Computed values

1. Ba4SrAl5Ge (space group P-6m2): DFT-r2SCAN mean interband ε2 from 800 to 2500 nm 23
2. tetragonal ZrPd₅Sn (space group P4/mmm): DFT-r2SCAN mean interband ε2 from 800 to 2500 nm 25
3. monoclinic Y₂MgRh₂ (space group C2/c): DFT-r2SCAN mean interband ε2 from 800 to 2500 nm 33
4. tetragonal ScW₂Tc₃ (space group P4/mmm): DFT-r2SCAN mean interband ε2 from 800 to 2500 nm 36
5. monoclinic Cu₂Ag₂AuZn₂ (space group C2/m): DFT-r2SCAN mean interband ε2 from 800 to 2500 nm 29
6. hexagonal Ni₄PtSn (space group P6/mmm): DFT-r2SCAN mean interband ε2 from 800 to 2500 nm 42
7. La3Cu4P4F2 (space group I4/mmm): DFT-r2SCAN mean interband ε2 from 800 to 2500 nm 8.7
8. Ni3Bi2Se2 (space group C2/m): DFT-r2SCAN mean interband ε2 from 800 to 2500 nm 31
9. tetragonal Au₂NiAl (space group P4/mmm): DFT-r2SCAN mean interband ε2 from 800 to 2500 nm 26
10. monoclinic ZrPdPt₄ (space group C2/m): DFT-r2SCAN mean interband ε2 from 800 to 2500 nm 56
11. monoclinic La₄SiAsSe₂ (space group P2/m): r2SCAN+rVV10 mean interband ε2 from 800 to 2500 nm 3.6
12. tetragonal Hf₂Pd₉Pt (space group P4/mmm): DFT-r2SCAN mean interband ε2 from 800 to 2500 nm 32
13. monoclinic Ba₂IrS (space group P2₁/m): r2SCAN+rVV10 mean interband ε2 from 800 to 2500 nm 6.7
14. tetragonal Zr₃NbZn₂ (space group P4/mmm): DFT-r2SCAN mean interband ε2 from 800 to 2500 nm 34
15. tetragonal ScHf₂Co₃ (space group P4/mmm): DFT-r2SCAN mean interband ε2 from 800 to 2500 nm 13
16. monoclinic NbV₃Ga₂ (space group C2/m): DFT-r2SCAN mean interband ε2 from 800 to 2500 nm 45
17. LaRh2SbP (space group P4/nmm): DFT-r2SCAN mean interband ε2 from 800 to 2500 nm 27
18. cubic Sc₆Ga₂CO (space group Fm3̄m): DFT-r2SCAN mean interband ε2 from 800 to 2500 nm 8.6
19. orthorhombic Cr₂MnSi (space group Immm): DFT-r2SCAN mean interband ε2 from 800 to 2500 nm 24
20. Ti3NbGe2C2 (space group P3m1): DFT-r2SCAN mean interband ε2 from 800 to 2500 nm 30
21. YHfAu4 (space group P4/mmm): DFT-r2SCAN mean interband ε2 from 800 to 2500 nm 17
22. tetragonal Ba₂Sc₂Sb₂P (space group I4/mmm): r2SCAN+rVV10 mean interband ε2 from 800 to 2500 nm 7.8
23. ScNbAs (space group Pnma): DFT-r2SCAN mean interband ε2 from 800 to 2500 nm 26
24. Ag3Te2Se4 (space group C2/m): r2SCAN+rVV10 mean interband ε2 from 800 to 2500 nm 20
25. monoclinic YZrTe₃ (space group C2/m): r2SCAN+rVV10 mean interband ε2 from 800 to 2500 nm 5.0
26. monoclinic BaPtSn (space group C2/m): DFT-r2SCAN mean interband ε2 from 800 to 2500 nm 24
27. hexagonal TbCuAl (space group P6̄2m): DFT-r2SCAN mean interband ε2 from 800 to 2500 nm 33
28. Ni3GaTe2 (space group P63/mmc): r2SCAN+rVV10 mean interband ε2 from 800 to 2500 nm 28
29. rhombohedral BaZrSb₂ (space group R3̄m): r2SCAN+rVV10 mean interband ε2 from 800 to 2500 nm 17
30. monoclinic YCuSi₂ (space group P2₁/m): DFT-r2SCAN mean interband ε2 from 800 to 2500 nm 43
31. orthorhombic Y₂ZrRu₃ (space group Cmmm): DFT-r2SCAN mean interband ε2 from 800 to 2500 nm 14
32. monoclinic Ca₃PtSi₃ (space group C2/m): DFT-r2SCAN mean interband ε2 from 800 to 2500 nm 15